K2(ClF4)(HF2) (P-1)
functional: HSE06 hybrid DFT
average volume per atom: 17.7 A^3/atom

KB₃N₃F (No. 174)
functional: r2SCAN meta-GGA
magnetization M: 0.00 μ_B/atom

Lu₃BO₁₂C₃ (No. 167)
functional: r2SCAN meta-GGA
formation energy: -2.60 eV atom⁻¹

Y₂CaC₆ (No. 139)
functional: GGA-PBEsol
formation energy: -0.12 eV atom⁻¹

Ga₃AsP₂ (No. 119)
functional: r2SCAN meta-GGA
electron DOS mass: 1.226 m0
minimum directional electron effective mass: 0.27 m0
effective electron mass mn* in the direction of largest mass: 0.36 m0
splitting between the lowest and next conduction bands at the conduction band minimum: 0.44 eV
m*_DOS,h: 1.029 m0
effective hole mass mh* along the direction of smallest mass: 0.38 m0

BiThO₆I (No. 14)
functional: r2SCAN+D4
static εr: 30.3

AgHoSiO₄ (No. 62)
functional: r2SCAN meta-GGA
remark: 4f moments left out
magnetization M: 0.00 μ_B/atom

TaHfB₂P (No. 156)
functional: r2SCAN meta-GGA
transport spin polarization (negative if minority spins dominate): 0.0 %

orthorhombic SrSnO3 (Pnma), carriers: holes
functional: HSE06 with spin-orbit coupling where it matters, averaged at 300 K
average effective mass of holes with the HSE06 hybrid functional: 2.01 m0

Ca2SnGeTe4 (Cm)
functional: r2SCAN meta-GGA
electronic contribution to the dielectric constant from r2SCAN: 14.03

ScSr₂O₃Cl (No. 129)
functional: r2SCAN+rVV10
density: 4.35 g/cc
ΔE vs. competing phases: -14 meV per atom
cohesive energy: 5.96 eV atom⁻¹

Al₂Pd₂Ba (No. 139)
functional: r2SCAN meta-GGA
α_sol (flat surface): 29 %
−Re(ε)/Im(ε) at a wavelength of 633 nm: 1.27
optical reflectance for 633 nm light: 75 %
light transmittance τv of a layer of thickness 10 nm under daylight illumination: 39 %
polarization-dependent reflectance difference (633 nm): 1 points
ratio of the two largest principal plasma energies (smaller/larger): 1

Ti2Pd3Pt3 (P63/mmc)
functional: GGA-PBEsol
transport spin polarization (negative if minority spins dominate): 0.0 %

CaSb₂Te₄ (No. 166)
functional: derived from perturbation theory for the dielectric response (r2SCAN)
largest principal refractive index: 4.43
mean Born effective charge Z* of antimony: 5.30 e

PdNa₂P₂ (No. 127)
functional: r2SCAN+rVV10
formation energy: -0.56 eV atom⁻¹

RhAgS₂ (No. 160)
functional: r2SCAN with spin-orbit coupling
r2SCAN spin splitting at the valence band maximum: 6 meV
CB-edge spin splitting Δc from r2SCAN: 13 meV
valence-band-edge valley splitting calculated with r²SCAN: 6 meV